Calculations on the reaction IrH(PF3)4(g) + 5 AlH3(N(CH3)3)(g) → IrAl(s) + 4 AlF3(g) + 5 N(CH3)3(g) + 2 H2(g) + 4 PH3(g) with ωB97M(2) with measured sublimation enthalpies and rev-vdW-DF2's formation energy of the solid (remark: the same calculation in ωB97M-V missed its lab check) yield a reaction enthalpy at 298 K of -7.56 eV.
With CCSD(T) with measured sublimation enthalpies, we obtain for the reaction MoCp(CO)2(NO)(g) + 2/3 CH3CH2OH(g) → Mo(s) + 5/6 CpH(g) + 1/6 CH2CHCCH(g) + 2/3 CH3CHO(g) + 3/2 CO2(g) + 2/3 HCN(g) + 1/6 N2(g) a reaction enthalpy at 298 K of -0.80 eV.
Calculations on the reaction IrH(PF3)4(g) + 1/4 CH3CH2I(g) → Ir(s) + 4 PF3(g) + 1/2 CH4(g) + 1/4 HI(g) with ωB97M-V with measured sublimation enthalpies (remark: this method missed its lab check) yield a reaction enthalpy at 298 K of 2.06 eV.
With CCSD(T) with measured sublimation enthalpies and rev-vdW-DF2's formation energy of the solid, we obtain for the reaction Ti(N(CH3)2)3Cp(g) + 3 Al(C2H5)3(g) → Al3Ti(s) + 3 CH3NCH2(g) + 23/2 C2H4(g) + 7/2 H2(g) a reaction enthalpy at 298 K of 10.72 eV.
With CCSD(T) with measured sublimation enthalpies, we obtain for the reaction Rh(hfac)(CO)2(g) + 4 H2(g) → Rh(s) + 3/2 CF3CHO(g) + 5/2 CO(g) + 3/2 CH4(g) + 3/2 HF(g) (hfac: hexafluoroacetylacetonate) a reaction enthalpy at 298 K of -1.01 eV.
Calculations on the reaction Nb(CH3)3Cl2(g) + 6 SiH2I2(g) → NbSi2(s) + 3 SiI4(g) + SiCl2(g) + 9/2 H2(g) + 3 CH4(g) with CCSD(T) with measured sublimation enthalpies and rev-vdW-DF2's formation energy of the solid yield a reaction enthalpy at 298 K of -3.83 eV.
With ωB97M-V with measured sublimation enthalpies, we obtain for the reaction 1/2 [RuF5]2(g) + 5/2 HCHO(g) → Ru(s) + 5/2 CO(g) + 5 HF(g) (remark: this method missed its lab check) a reaction enthalpy at 298 K of -4.77 eV.
With ωB97M-V with measured sublimation enthalpies and rev-vdW-DF2's formation energy of the solid, we obtain for the reaction 3 IrF6(g) + 35/4 SiH4(g) → Ir3Si5(s) + 15/4 SiF4(g) + 16 H2(g) + 3 HF(g) (remark: this method missed its lab check) a reaction enthalpy at 298 K of -48.16 eV.
Calculations on Ni(CO)$_4$(g) → Ni(s) + 4 CO(g) with ωB97M-V with measured sublimation enthalpies (remark: this method missed its lab check) yield a reaction enthalpy at 298 K of 0.74 eV.
Calculations on the reaction Ni(tmeda)Cl2(g) + 5 SiH2I2(g) → NiSi2(s) + tmeda(g) + 1/2 SiCl4(g) + 5/2 SiI4(g) + 5 H2(g) (tmeda: tetramethylethylenediamine) with CCSD(T) with measured sublimation enthalpies and rev-vdW-DF2's formation energy of the solid yield a reaction enthalpy at 298 K of -1.63 eV.
Calculations on the reaction MoCl$_5$(gas) + 13/4 SiH$_2$I$_2$(gas) ⟶ MoSi$_2$(solid) + 5/4 SiCl$_4$(gas) + 13/2 HI(gas) with ωB97M(2) with measured sublimation enthalpies and rev-vdW-DF2's formation energy of the solid (remark: the same calculation in ωB97M-V missed its lab check) yield a reaction enthalpy at 298 K of -2.13 eV.
With ωB97M(2) with measured sublimation enthalpies and rev-vdW-DF2's formation energy of the solid, we obtain for the reaction TaI5(g) + 2 SiHCl3(g) + 9/2 H2(g) → TaSi2(s) + 6 HCl(g) + 5 HI(g) (remark: the same calculation in ωB97M-V missed its lab check) a reaction enthalpy at 298 K of 6.31 eV.